Simulation summary

When InGaZnO4 (R3m) with Se on 2.78% of the O sites (1.4×10²¹ cm⁻³) (crystal with Ga and Zn in separate layers, periodic array of neutral dopants, site beside 1 Ga and 3 Zn, at the undoped r2SCAN lattice, site symmetry m, no spin-orbit coupling) is calculated with HSE06 on r²SCAN geometries (remark: not checked against measurements), the theoretical EC − EV of the undoped host is 2.995 eV. When the Cl2 adsorption complex on clean Co(0001) (coverage 1.19 per nm², reacted: split into 2 × Cl (on Co), 1 Cl-Cl bond opened) is calculated with rev-vdW-DF2 (remark: the same calculation in r2SCAN+rVV10 missed its lab check), the adsorption energy with surface reaction, referenced to the gas-phase molecule (exothermic negative) is -4.70 eV. When C2H2(a) → CHC(a) + H(a) on the Ru(10-11) facet is calculated with rev-vdW-DF2 (remark: this method missed its lab check), the barrier height from the adsorbed reactant to the transition state is 0.56 eV and the transition-state energy referenced to the vapour-phase reactant is -2.84 eV. When a single Cu adatom on Ta(110) with Mo in a quarter of its top layer is calculated with r²SCAN+rVV10 (remark: the added element's arrangement is assumed), the nearest-neighbor Ta distance at the saddle point of the minimum-barrier hop is 2.50 angstrom, the height above the topmost atom of the clean surface at the saddle point of the lowest-barrier hop is 1.99 angstrom, the Bader partial charge at the lowest-barrier hop's transition state is -0.40 e and the adatom local spin magnetic moment, magnitude, by Hirshfeld analysis at the saddle of the minimum-barrier hop is 0.00 μ_B. When polar orthorhombic Hf0.5Zr0.5O2 (space group Pca2_1) with 3.12% of the cations replaced by Ga and 1.56% of the anions replaced by F (relaxed lattice parameters and positions (zero stress), one Zr16Hf15GaO63F SQS, no configurational averaging) is calculated with r²SCAN+rVV10, the O effective coordination number is 3.4, the average bond distance of O to its bonded neighbors is 2.131 angstrom, the F effective coordination number is 2.8 and the average bond distance of F to its bonded neighbors is 2.187 angstrom. When the gas-phase reaction AlCl(OH)2 → Al(OH)2 + Cl is calculated with r²SCAN-D4//PBE0-D3(BJ) (remark: not checked against measurements), the reaction enthalpy for bond cleavage at 298 K is 487.0 kJ/mol. When tetragonal Ir5Hf3B2 (space group P4/mbm, No. 127) (at the r2SCAN equilibrium geometry) is calculated with r²SCAN + SOC, the product of bulk resistivity and electron mean free path for current along a, with constant mean free path is 285 ×10⁻¹⁶ Ω m², the ρ₀λ product along c (constant mean free path approximation) is 5.57 ×10⁻¹⁶ Ω m² and the ρ·λ (constant-MFP model, with ρ taken as 3/Tr σ) is 16.1 ×10⁻¹⁶ Ω m². We ran hybrid DFT (HSE06) on a copper interstitial in monoclinic HfO2 (space group P21/c, No. 14) (charge 0, spin 1/2, about C1 symmetry, nucleus: O with 4 Hf at 2.12 to 2.30 Å, 2.86 Å from the atom with the most spin) (remark: this charge is never the stable one) and found that its principal component of A(¹⁷O) with the smallest absolute value is -7.12 MHz, its ¹⁷O principal hyperfine coupling constant (middle by magnitude) is -7.30 MHz, its oxygen-17 hyperfine interaction tensor eigenvalue farthest from zero is -30.3 MHz and its core spin-polarisation contribution to A_iso(¹⁷O) is 5.70 MHz.